First-principles data

According to hybrid DFT (HSE06), a (100)-oriented PtSrAs surface in No. 109 (12.8 Å thick layer) has a work function φ of 3.26 eV. At the r2SCAN+rVV10 level, WOBr₂I₂ in No. 12 shows a lattice constant a of 13.22 Å, a b of 3.773 Å and a cell length c of 9.173 Å. At the DFT (r2SCAN) level, a (0001)-oriented SnAg₃ surface in No. 194 (9.5 Å thick layer) shows an E_surf of 0.69 J m⁻². At the DFT (PBEsol) level, a Mn dopant on a Co site (next to 6 Co, 2 Ni and 4 Pd) in Ni₄PdCo₃ in No. 25 (sublattice concentration 1/12) shows a substitution energy E_sub of 0.05 eV. At the HSE06@PBE level, a free-standing 2D crystal of MoW₂S₆ in No. 8 (N = 2 layers) shows a computed band gap of 1.78 eV. According to r2SCAN+SOC, a Sb dopant on a Nb site in Au₂Nb in No. 191 (25% Sb-doped) has a DOS within ~0.4 eV of E_F of 0.482 states/eV per atom. According to hybrid DFT (HSE06), the (100) surface of LaRh4Ge2 in P42/mnm (11.6 Å film) has a DOS within ~0.2 eV of E_F of 0.431 states/eV per atom. At the rVV10 level, Ta2CrS5Se in Cm shows a magnetization M of 0.22 μB per atom. At the SG4 level, a neutral Sn-site vacancy (site 2 of 5) in Sn₅Ge₉ in No. 8 (42-atom supercell, Ge-rich conditions) (remark: doubtful: it includes the strain energy of another functional's geometry) shows a ΔE_f of 2.34 eV. According to hybrid DFT (HSE06), a (101)-oriented Al₄Pd₅Ta surface in No. 123 (8.7 Å thick layer) (remark: doubtful: the k-mesh, or the interpolation on it, may be too coarse) has a work function φ of 4.22 eV. At the r2SCAN+rVV10 level, a (001)-oriented Ru₃Cr surface in No. 59 (9.2 Å thick layer) shows an E_surf of 3.12 J m⁻². According to hybrid DFT (HSE06), a (010)-oriented Bi₅InMg₆ surface in No. 2 (13.1 Å thick layer) has a computed band gap of 0.00 eV. According to DFT (PBEsol), TiZrHf₆N₂ in No. 225 has a DOS within ~0.4 eV of E_F of 0.876 states/eV per atom, an isotropic shear modulus μ (Hill approximation) of 88.57 GPa, a Young's modulus E in the Hill approximation of 223.7 GPa, a Γ-point frequency of the computational cell's topmost phonon branch of 549.8 cm-1, a Hf₃ZrN–Hf₃TiN mixing energy (Pm3̄m endmembers as reference) of 7.872 meV atom⁻¹ and a Poisson's ratio from the Hill-averaged bulk and shear moduli of 0.263. At the PET-OMat-S (machine-learned potential) level, Au₅Rh₃Ti in No. 44 shows a V/N of 16.3 A^3/atom. According to DFT (r2SCAN), a neutral Al-site vacancy (site 8 of 9) in Al₉CuNiPt₄ in No. 8 (45-atom supercell, referenced to the pure elements) (remark: doubtful) has a ΔE_f of 2.09 eV. According to SCAN0, a neutral Si interstitial in Na4BeAlSi4O12Cl in I-4 (46-atom cell) (remark: doubtful) has a computed maximum bandgap in the neighbourhood of the Fermi energy of 3.705 eV.